When Lu6O3N2 (C2/m) (-1.5% isotropic strain within the (100) plane) is calculated with HSE12, the calculated bandgap energy is 0.00 eV.
We ran DFT-r2SCAN on Sc2Fe3Ir (R-3m) (parallel spin configuration) and found that its calculated bandgap energy is 0.00 eV.
We ran DFT-r2SCAN on HfTiW2Si4 (Pmmm) and found that its heat of formation is -0.14 eV/atom.
When barium titanium selenide (I4/mcm) is calculated with PET-MAD-S 1.6 (machine-learned potential) (remark: without LO-TO splitting), the highest optical phonon frequency at Γ is 250 cm-1.
When Zr2Nb2B3 (C2/m) is calculated with WC, the density of states within about 0.2 eV of the Fermi energy is 0.548 states/eV per atom.
When BiNS2F6 (Cmmm) (+0.75% shear, axes [100] and [010]) is calculated with HSE06+D3 (remark: doubtful), the hole effective mass mh* harmonically averaged over directions is 1.508 m₀.
When face-centered cubic iridium (+3% isotropic strain within the (110) plane) is calculated with optB88-vdW, the density of states within about 0.2 eV of the Fermi energy is 1.085 states/eV per atom, the mean Fermi velocity ⟨vF⟩ is 6.914 10⁵ m/s, the strain energy is 52.84 meV per atom and the avg. in-plane stress (+ = tension) is 18.34 GPa.
We ran DFT-r2SCAN on AuPd2AgSn2 (P3m1) and found that its heat of formation is -0.20 eV/atom.